Simulation summary

short-circuited V(001)/wurtzite Al<sub>0.67</sub>Sc<sub>0.33</sub>N(0001)/V(001) capacitor, 8 cation planes thick, ordered alloy with zigzag chains of the rarer cation, bcc V strained to fit the film, single domain; r2SCAN+rVV10 (remark: this method missed its lab check; the electrode is strained by up to 5.4%; an interface reacted; a band edge is near the Fermi level in r2SCAN+rVV10, so carriers may spill into the film; includes any change in the interface's bonding); ΔΦ<sub>B</sub> for electrons (P away from electrode − P toward electrode) 0.82 eV; thick-film-scaled ΔΦ<sub>B</sub> for electrons (P away from electrode − P toward electrode) 0.88 eV; effective screening length of the electrodes 0.036 Å
short-circuited Ru(0001)/Pca2_1-Hf<sub>0.5</sub>Zr<sub>0.5</sub>O<sub>2</sub>(001)/Ru(0001) heterostructure, d = 8 cation planes, ordered cation sublattice, hcp Ru strained to be commensurate with the film, one domain, abrupt junctions, P referred to the cubic fluorite parent phase; r2SCAN+rVV10 (remark: this method missed its lab check; the electrode is strained by up to 5.9%; includes any change in the interface's bonding); ΔΦ<sub>B</sub> for electrons (P away from electrode − P toward electrode) -0.21 eV; thick-film-scaled ΔΦ<sub>B</sub> for electrons (P away from electrode − P toward electrode) -0.19 eV; effective screening length of the electrodes -0.016 Å